formula & space group & method & remark & result \\
\hline
Li2CeN2 & P-3m1, trigonal & r2SCAN + SOC & The undoped crystal's own electrons and holes change the coefficient by 10 μV/K or more up to 10¹⁸ per cm³ at 900 K, and the second set's often at heavier doping and lower temperature too. Those values hang on the gap, and on giving electrons and holes the same relaxation time. r2SCAN usually makes a gap too narrow. HSE06 gives these bands a gap of 2.68 eV & intrinsic σ/τ at 900 K 0.0043 ×10¹⁸ per Ω m s \\
LiSmCu2P2 & P-3m1 & HSE & - & intrinsic σ/τ at 300 K 59 ×10¹⁸ per Ω m s; intrinsic σ/τ at 600 K 61 ×10¹⁸ per Ω m s; intrinsic σ/τ at 900 K 65 ×10¹⁸ per Ω m s \\
ordered AlAs0.5P0.5 & P-4m2, tetragonal & r2SCAN + SOC & - & conductivity-to-relaxation-time ratio (undoped, a direction, 900 K) 0.00042 ×10¹⁸ per Ω m s; intrinsic c-axis conductivity per unit relaxation time (σ_c/τ) at T = 900 K 0.00053 ×10¹⁸ per Ω m s \\
β-SnSe & - & r2SCAN + SOC & The undoped crystal's own electrons and holes change the coefficient by 10 μV/K or more up to 10¹⁸ per cm³ at 600 K and up to 10¹⁹ at 900 K, and the second set's often at heavier doping and lower temperature too. Those values hang on the gap, and on giving electrons and holes the same relaxation time. r2SCAN usually makes a gap too narrow. HSE06 gives these bands a gap of 0.45 eV & intrinsic c-axis conductivity per unit relaxation time (σ_c/τ) at T = 300 K 0.0085 ×10¹⁸ per Ω m s; intrinsic c-axis conductivity per unit relaxation time (σ_c/τ) at T = 600 K 0.37 ×10¹⁸ per Ω m s; intrinsic c-axis conductivity per unit relaxation time (σ_c/τ) at T = 900 K 1.8 ×10¹⁸ per Ω m s \\